First-principles data

Cs2La2Ta3NbO14 (Cmm2) / hybrid DFT (HSE06) / calculated Eg: 3.5 eV
KSc21B24Sb6N6 (P-62m) / DFT (r2SCAN) / calculated Eg: 0.0 eV
BaB2C5H2 (C2/m) / hybrid DFT (HSE06) / calculated Eg: 0.0 eV
ZrZn3Al2 (P4/mmm) / DFT (r2SCAN) / calculated Eg: 0.0 eV
Rb5AgRh4I18 (P3m1) / hybrid DFT (HSE06) / calculated Eg: 0.6 eV
CdGa2SiAs4 (I-42m) / G0W0 with spin-orbit coupling / calculated Eg: 1.3 eV
Rb2BaO2 (P2_12_12_1) / HSE06+D3 / calculated Eg: 3.0 eV
GdBi11Ge12Te36 (C2) / hybrid DFT (HSE06) / calculated Eg: 0.9 eV
Y2SiO4Te (Pbcm) / G0W0 with spin-orbit coupling / calculated Eg: 3.4 eV
GaAl15C4O16 (Pm) / hybrid DFT (HSE06) / calculated Eg: 5.1 eV
GeTe3 (Pmm2) / hybrid DFT (HSE06) / calculated Eg: 0.0 eV
SrIr3GaAl2 (P4/nmm) / hybrid DFT (HSE06) / calculated Eg: 0.0 eV
LiBa3TeF5 (P4/nmm) / DFT (r2SCAN) / calculated Eg: 3.1 eV
Ti5Ru10Sn2Si3 (C2/m) / r2SCAN+rVV10 / calculated Eg: 0.1 eV
SrHfTeO6 (P312) / PBE0 / calculated Eg: 5.5 eV
KNaBiS2 (P-1) / DD-r2SCANH with spin-orbit coupling / calculated Eg: 2.3 eV
InSnNb2S4 (R-3m) / r2SCAN+rVV10 / calculated Eg: 0.0 eV
Li2MgHfZrN4 (P2_1/m) / hybrid DFT (HSE06) / calculated Eg: 2.5 eV
TaW2Mo5Ge4Si12 (P4/mmm) / DFT (r2SCAN) / calculated Eg: 0.0 eV
TlScO3 (R3c) / hybrid DFT (HSE06) / calculated Eg: 2.5 eV
Mg2TeSe (I-42d) / hybrid DFT (HSE06) / calculated Eg: 3.2 eV
MoSb3 (Cmce) / r2SCAN+D4 / calculated Eg: 0.0 eV
Be9C3N2 (I-4m2) / hybrid DFT (HSE06) / calculated Eg: 2.5 eV
FeMo3S4 (P-1) / hybrid DFT (HSE06) / calculated Eg: 1.2 eV
K2Sn2O3 (I2_13) / hybrid DFT (HSE06) / calculated Eg: 1.9 eV
Rb3Hf2I7 (C2/c) / r2SCAN+rVV10 / calculated Eg: 0.9 eV
Li2GeSe3 (Cmc21), start: r²SCAN / GW (G0W0@r2SCAN) / calculated Eg: 3.1 eV
Ta2Si (I4/mcm) / DFT (r2SCAN) / calculated Eg: 0.0 eV [experimental value: band gap = 0 eV (metallic, no gap)]
SnNbS2 (P6_3/mmc) / hybrid DFT (HSE06) / calculated Eg: 0.0 eV
wurtzite-derived BeSiN2 / DD-RSH-CAM / calculated Eg: 7.5 eV
TiNi14Al (P4/mmm) / DFT (r2SCAN) / calculated Eg: 0.0 eV
MnPd15S16 (I-4) / hybrid DFT (HSE06) / calculated Eg: 0.3 eV